First-principles data

Within r2SCAN+rVV10, Y2Bi4S9 (space group P-3c1, trigonal) is found to have an average electron effective mass of 1.50 m_0.
HfPtAu2 (space group Pmmn) was studied in r2SCAN meta-GGA, where its DOS(EF) (with SOC) equals 0.42 per eV per atom.